Calculated properties

PaNiSi [I41md]; r2SCAN; net spin moment: 0.00 μ_B/atom
MoIr₂Zn [P6̄m2, #187], spin polarisation off; PBE; ΔE_f: -0.26 eV per atom
Cs₂CdPdF₆ [I4/mmm, #139]; r2SCAN; theoretical bandgap: 1.51 eV
KRuO3 [R-3]; PBE; net spin moment: 0.00 μ_B/atom
rubidium phosphate [I4̄2m, #121]; r2SCAN; net spin moment: 0.00 μ_B/atom
Mo₂ZnN [P6₃/mmc, #194]; r2SCAN; net spin moment: 0.00 μ_B/atom
AgMnF4 [C2/m]; r²SCAN+U+rVV10; ΔE_f: -2.22 eV per atom
Cu₄SnP₁₀ [R3m, #160]; r2SCAN; net spin moment: 0.00 μ_B/atom
titanium nitride fluoride [Pbcm, #57]; HSE06; ΔE_f: -2.38 eV per atom
ScCrS3 [Pnma]; r2SCAN; ΔE_f: -1.55 eV per atom
Pd₃Pb₂S₂ [Pmna, #53]; PBE; V/N: 21.5 Å3/atom
Ta₃V₂Os₃ [C2, #5]; r2SCAN; ΔE_f: -0.35 eV per atom